Simulation summary

## amorphous In-Zn oxide (In:Zn = 1:3), In atom (bonded to 5 O; 3.13 Å from the defect) at interstitial H (charge -1; as H on metal; nearest metals Zn at 1.6 Å, Zn at 1.7 Å, In at 3.0 Å, Zn at 3.0 Å and In at 3.1 Å)
r2SCAN meta-GGA results
remark: not checked against measurements; a learned potential made the glass; the structure isn't a minimum in HSE06; usually not the lowest form at this charge; without the cell's charged background, about 0.2 eV higher per unit of positive charge; with the core hole its sign may differ
ΔE_B(In 1s, initial state) with respect to the pristine-film In average: -0.42 eV
initial-state ΔBE(In 1s) vs. the same atom without the defect: -0.08 eV

## amorphous In-Zn oxide (In:Zn = 1:1), In atom (bonded to 5 O and 1 H; to 5 O without the defect; 1.93 Å from the defect) at interstitial H (charge -1; as H on metal; nearest metals Zn at 1.6 Å, In at 1.9 Å, Zn at 2.2 Å, In at 3.2 Å and In at 3.2 Å)
r2SCAN meta-GGA results
remark: not checked against measurements; a learned potential made the glass; usually not the lowest form at this charge; without the cell's charged background, about 0.2 eV higher per unit of positive charge; with the core hole its sign may differ
ΔE_B(In 1s, initial state) with respect to the pristine-film In average: -0.04 eV
initial-state ΔBE(In 1s) vs. the same atom without the defect: -0.38 eV

## amorphous In-Ga-O with In:Ga = 1:1, In atom (bonded to 5 O and 1 H; to 4 O without the defect; 1.86 Å from the defect) at interstitial H (charge -1; as H on metal; nearest metals Ga at 1.8 Å, In at 1.9 Å, In at 3.0 Å, In at 3.6 Å and In at 3.7 Å)
r2SCAN meta-GGA results
remark: not checked against measurements; a learned potential made the glass; usually not the lowest form at this charge; includes a lasting rearrangement of the glass; without the cell's charged background, about 0.2 eV higher per unit of positive charge; with the core hole its sign may differ
ΔE_B(In 1s, initial state) with respect to the pristine-film In average: -0.08 eV
initial-state ΔBE(In 1s) vs. the same atom without the defect: -0.14 eV

## amorphous InGaZnO4, In atom (bonded to 5 O; 3.02 Å from the defect) at an O vacancy holding one H (charge -1; as H on metal; the missing O was bonded to 3 In; nearest metals In at 1.7 Å, In at 1.8 Å, In at 2.2 Å, Zn at 3.1 Å and In at 3.2 Å)
r2SCAN meta-GGA results
remark: not checked against measurements; a learned potential made the glass; it may ionize in a larger cell; metals trap two of the electrons, and in HSE06 such forms are almost never as stable as charge +1; without the cell's charged background, about 0.2 eV higher per unit of positive charge; with the core hole its sign may differ
ΔE_B(In 1s, initial state) with respect to the pristine-film In average: 0.43 eV
initial-state ΔBE(In 1s) vs. the same atom without the defect: -0.06 eV

## amorphous In-Ga-O with In:Ga = 2:1, In atom (with a share of the trapped electrons; neighbours O at 2.12, 2.23, 2.28 and 2.43 Å; nearest metal Ga at 2.96 Å; 1.72 Å from the defect) at an O vacancy (charge 0; the missing O was bonded to 2 In and 1 Ga; nearest metals In at 1.7 Å, Ga at 1.9 Å, In at 2.4 Å, In at 3.4 Å and In at 3.4 Å)
r2SCAN meta-GGA results
remark: not checked against measurements; a learned potential made the glass; it may ionize in a larger cell; with the core hole its sign may differ
ΔE_B(In 1s, initial state) with respect to the pristine-film In average: 0.23 eV
initial-state ΔBE(In 1s) vs. the same atom without the defect: 0.12 eV

## non-crystalline In2O3, In atom (bonded to 5 O; 2.60 Å from the defect) at two interstitial H from a split H2 (charge 0; as one H on metal and a hydroxyl; the metals nearest to either H are In at 1.9 Å, In at 2.1 Å, In at 2.6 Å, In at 2.6 Å and In at 3.1 Å)
r2SCAN meta-GGA results
remark: not checked against measurements; a learned potential made the glass; includes a lasting rearrangement of the glass; with the core hole its sign may differ
ΔE_B(In 1s, initial state) with respect to the pristine-film In average: 0.22 eV
initial-state ΔBE(In 1s) vs. the same atom without the defect: 0.09 eV

## amorphous indium gallium zinc oxide with an atomic ratio of In:Ga:Zn = 3:1:1, In atom (bonded to 5 O and 1 H; to 6 O without the defect; 1.97 Å from the defect) at an O vacancy with one H 3.6 Å away (charge -1; as H on metal; the missing O was bonded to 3 In; the metals nearest to the vacant site are Ga at 1.7 Å, In at 1.7 Å, In at 2.3 Å, In at 3.1 Å and In at 3.1 Å)
r2SCAN meta-GGA results
remark: not checked against measurements; a learned potential made the glass; it may ionize in a larger cell; metals trap two of the electrons, and in HSE06 such forms are almost never as stable as charge +1; without the cell's charged background, about 0.2 eV higher per unit of positive charge; with the core hole its sign may differ
ΔE_B(In 1s, initial state) with respect to the pristine-film In average: 0.14 eV
initial-state ΔBE(In 1s) vs. the same atom without the defect: 0.43 eV

## amorphous indium gallium zinc oxide with an atomic ratio of In:Ga:Zn = 2:1:3, In atom (bonded to 6 O; to 5 O without the defect; 3.90 Å from the defect) at an O vacancy (charge +2; the missing O was bonded to 3 In and 1 Zn; nearest metals In at 2.3 Å, In at 2.3 Å, In at 2.4 Å, Zn at 2.8 Å and Zn at 3.3 Å)
r2SCAN meta-GGA results
remark: not checked against measurements; a learned potential made the glass; without the cell's charged background, about 0.2 eV higher per unit of positive charge; with the core hole its sign may differ
ΔE_B(In 1s, initial state) with respect to the pristine-film In average: -0.15 eV
initial-state ΔBE(In 1s) vs. the same atom without the defect: -0.12 eV

## amorphous indium gallium zinc oxide with an atomic ratio of In:Ga:Zn = 3:1:2, In atom (bonded to 6 O; 2.79 Å from the defect) at interstitial H (charge -1; as a hydroxyl; nearest metals Ga at 2.3 Å, In at 2.6 Å, In at 2.8 Å, In at 2.8 Å and Ga at 3.0 Å)
r2SCAN meta-GGA results
remark: not checked against measurements; a learned potential made the glass; it may ionize in a larger cell; metals trap two of the electrons, and in HSE06 such forms are almost never as stable as charge +1; without the cell's charged background, about 0.2 eV higher per unit of positive charge; with the core hole its sign may differ
ΔE_B(In 1s, initial state) with respect to the pristine-film In average: 0.34 eV
initial-state ΔBE(In 1s) vs. the same atom without the defect: 0.28 eV

## amorphous In-Zn-O with In:Zn = 2:1, In atom (bonded to 5 O; to 6 O without the defect; 2.51 Å from the defect) at an O vacancy (charge +2; the missing O was bonded to 4 In and 1 Zn; nearest metals Zn at 2.3 Å, In at 2.4 Å, In at 2.4 Å, In at 2.5 Å and In at 2.8 Å)
r2SCAN meta-GGA results
remark: not checked against measurements; a learned potential made the glass; includes a lasting rearrangement of the glass; without the cell's charged background, about 0.2 eV higher per unit of positive charge; with the core hole its sign may differ
ΔE_B(In 1s, initial state) with respect to the pristine-film In average: 0.17 eV
initial-state ΔBE(In 1s) vs. the same atom without the defect: 0.03 eV

## amorphous In-Zn-O with In:Zn = 5:1, In atom (bonded to 6 O; 3.35 Å from the defect) at an O vacancy with one H 4.1 Å away (charge +1; as H on metal; the missing O was bonded to 4 In; the metals nearest to the vacant site are In at 2.2 Å, In at 2.3 Å, In at 2.5 Å, In at 2.7 Å and Zn at 2.9 Å)
r2SCAN meta-GGA results
remark: not checked against measurements; a learned potential made the glass; without the cell's charged background, about 0.2 eV higher per unit of positive charge; with the core hole its sign may differ
ΔE_B(In 1s, initial state) with respect to the pristine-film In average: -0.07 eV
initial-state ΔBE(In 1s) vs. the same atom without the defect: -0.07 eV

## amorphous indium gallium zinc oxide with an atomic ratio of In:Ga:Zn = 2:1:2, In atom (bonded to 4 O; 2.99 Å from the defect) at interstitial H (charge -1; as H on metal; nearest metals Zn at 1.6 Å, Ga at 2.9 Å, In at 3.0 Å, Zn at 3.0 Å and In at 3.5 Å)
r2SCAN meta-GGA results
remark: not checked against measurements; a learned potential made the glass; usually not the lowest form at this charge; without the cell's charged background, about 0.2 eV higher per unit of positive charge; with the core hole its sign may differ
ΔE_B(In 1s, initial state) with respect to the pristine-film In average: 0.28 eV
initial-state ΔBE(In 1s) vs. the same atom without the defect: -0.13 eV

## amorphous indium gallium zinc oxide with an atomic ratio of In:Ga:Zn = 1:1:4, In atom (with a share of the trapped electrons; neighbours O at 2.04, 2.10 and 2.16 Å; nearest metal In at 2.77 Å; 2.69 Å from the defect) at interstitial H (charge -1; as a hydroxyl; nearest metals Zn at 2.5 Å, Zn at 2.5 Å, In at 2.7 Å, Zn at 2.7 Å and Zn at 2.8 Å)
r2SCAN meta-GGA results
remark: not checked against measurements; a learned potential made the glass; metals trap two of the electrons, and in HSE06 such forms are almost never as stable as charge +1; includes a lasting rearrangement of the glass; without the cell's charged background, about 0.2 eV higher per unit of positive charge; with the core hole its sign may differ
ΔE_B(In 1s, initial state) with respect to the pristine-film In average: 0.21 eV
initial-state ΔBE(In 1s) vs. the same atom without the defect: 0.07 eV

## amorphous In-Ga-Zn oxide (In:Ga:Zn = 3:2:1), In atom (with a share of the trapped electrons; neighbours O at 2.12, 2.18, 2.26 and 2.45 Å; nearest metal Ga at 3.10 Å; 1.76 Å from the defect) at an O vacancy (charge 0; the missing O was bonded to 2 In and 1 Ga; nearest metals In at 1.5 Å, In at 1.8 Å, Ga at 2.2 Å, In at 3.6 Å and Ga at 3.7 Å)
r2SCAN meta-GGA results
remark: not checked against measurements; a learned potential made the glass; the structure isn't a minimum in HSE06; with the core hole its sign may differ
ΔE_B(In 1s, initial state) with respect to the pristine-film In average: 0.44 eV
initial-state ΔBE(In 1s) vs. the same atom without the defect: 0.34 eV

## amorphous indium gallium zinc oxide with an atomic ratio of In:Ga:Zn = 1:4:1, In atom (with a share of the trapped electrons; neighbours O at 2.10, 2.14, 2.25, 2.34 and 2.59 Å; nearest metal Ga at 2.91 Å; 1.86 Å from the defect) at an O vacancy with one H 2.6 Å away (charge -1; as H on metal; the missing O was bonded to 1 In and 2 Ga; the metals nearest to the vacant site are Ga at 1.4 Å, In at 1.9 Å, Ga at 2.1 Å, Zn at 3.1 Å and Ga at 3.4 Å)
r2SCAN meta-GGA results
remark: not checked against measurements; a learned potential made the glass; metals trap two of the electrons, and in HSE06 such forms are almost never as stable as charge +1; without the cell's charged background, about 0.2 eV higher per unit of positive charge; with the core hole its sign may differ
ΔE_B(In 1s, initial state) with respect to the pristine-film In average: 0.05 eV
initial-state ΔBE(In 1s) vs. the same atom without the defect: -0.10 eV

## amorphous In-Ga-Zn oxide (In:Ga:Zn = 1:3:2), In atom (bonded to 6 O; 3.85 Å from the defect) at an O vacancy (charge 0; the missing O was bonded to 2 Ga and 2 Zn; nearest metals Zn at 1.5 Å, Ga at 1.5 Å, Zn at 2.3 Å, Ga at 2.3 Å and Ga at 3.5 Å)
r2SCAN meta-GGA results
remark: not checked against measurements; a learned potential made the glass; with the core hole its sign may differ
ΔE_B(In 1s, initial state) with respect to the pristine-film In average: -0.29 eV
initial-state ΔBE(In 1s) vs. the same atom without the defect: 0.06 eV